Simulation summary

## W2FePd in P4/nmm
r²SCAN results
magnetic moment per atom: 0.00 Bohr magnetons per atom

## lanthanum nickel selenide La<sub>2</sub>Ni<sub>2</sub>Se<sub>5</sub> in P2<sub>1</sub>/m
r²SCAN+rVV10 results
magnetic moment per atom: 0.00 Bohr magnetons per atom